First-principles data

When thortveitite-type scandium digermanate is calculated with DFT (LDA), the heat of formation is -2.8 eV per atom. When C14H16Cu2N8S4 (P-1, triclinic) (at p = 0.5 GPa) is calculated with DFT (LDA), the net magnetic moment μ is 0.0 μB per atom. When RbScGaF7 (Immm) is calculated with DFT (r2SCAN), the optical absorption threshold at 10 per micron is 7.375 eV, the power reflection coefficient at 589 nm is 4.349 %, the refractive index at a wavelength of 589 nm is 1.527, the Im(ñ) at 589 nm is 0.000, the refractive index at a wavelength of 193 nm is 1.753 and the Im(ñ) at 193 nm is 0.004. We ran hybrid DFT (HSE06) on lutetium scandium aluminum nitride (Lu3Sc3Al2N) (Fmm2, orthorhombic) and found that its density of states within about 0.2 eV of the Fermi energy is 0.726 states/eV per atom.